## Si substituting for Hf near the a-HfO$_2$/a-InGaZn$_4$O$_7$ interface, d = 2.5 Å from interface 1 into a-HfO$_2$, local coordination 7 × O
HSE results
remark: one site in one model; a metastable level; includes a wider rearrangement of the stack; not converged with the cell's size; this method missed its lab check
transition level above valence band of amorphous InGaZn4O7 (+1/0): 1.36 eV
transition level below conduction band of amorphous InGaZn4O7 (+1/0): 1.11 eV
transition level above valence band of amorphous HfO2 (+1/0): 1.13 eV
transition level below conduction band of amorphous HfO2 (+1/0): 4.42 eV